Calculated properties

crystal	symmetry	theory	average DOS within approximately ±0.2 eV of the Fermi level [states/eV per atom]	mean carrier speed at the Fermi energy [10⁵ m/s]
BaCaZnAg	Amm2	HSE06 hybrid DFT	0.602	4.494